Computed values

According to DFT-PBE, cubic TiNiSi (F-43m) ((110) biaxial strain, ε = -2.4%) has a strain-induced change in total energy of 18.37 meV/atom and an average of the two in-plane principal stresses (tension taken as positive) of -8.590 GPa. At the PBE0@PBE level, a two-dimensional (2D) nanosheet of GeSb2S4 (remark: doubtful) shows an E_vac − E_VBM of 5.70 eV. According to MACE-MPA-0 (machine-learned potential), orthorhombic PdCoSi2 (Pmn21) (remark: without LO-TO splitting) has a highest optical phonon frequency at Γ of 378 cm^-1. According to DFT-PBE, orthorhombic ScTi3C4 (Cmmm) ((010) biaxial strain, ε = +1.5%) has a mean density of states in a window of roughly ±0.2 eV centred on E_F of 0.277 states/eV per atom, a strain-induced change in total energy of 7.249 meV/atom and an average of the two in-plane principal stresses (tension taken as positive) of 6.903 GPa. According to DFT-PBE, a sheet of TiSTe (+1% biaxial strain in its plane) (remark: doubtful) has a mean density of states in a window of roughly ±0.2 eV centred on E_F of 0.397 states/eV per atom. According to DFT-PBEsol, orthorhombic HfTa3O8 (Pmmm) (uniaxial strain ε = -4.5% along [010]) has a mean atomic volume of 11.6 Å3/atom. According to rVV10, monoclinic VFeP2S6 (C2) ((001) biaxial strain, ε = +2%) has a mean atomic volume of 20.1 Å3/atom. At the DFT (r2SCAN) level, cubic iron monosilicide (F-43m) shows a mean density of states in a window of roughly ±0.2 eV centred on E_F of 0.927 states/eV per atom, an avg. Fermi velocity v_F of 4.872 10⁵ m/s, a spin polarization near the Fermi level of -48.03 % and a maximum local spin moment of 2.476 μB. According to DFT-PBEsol, tetragonal ordered Sn0.2Si0.8C (I-4) has a min. optical phonon freq. at Γ (imag. as negative) of 224.6 cm^-1, an average ε_∞ of 7.801, a mean long-wavelength refractive index of 2.793 and a birefringence Δn (n_e − n_o) of 0.014. At the DFT-PBEsol level, trigonal Cu2InAlS4 (P-3m1) shows a mean atomic volume of 20.3 Å3/atom. According to DFT (r2SCAN), CuAu-ordered GaAlN2 (P-4m2) (-2% uniaxial strain along [001]) has a calculated bandgap energy of 3.43 eV. According to r²SCAN+D3(BJ), PbSnBr6 (R3) has a calculated bandgap energy of 1.86 eV.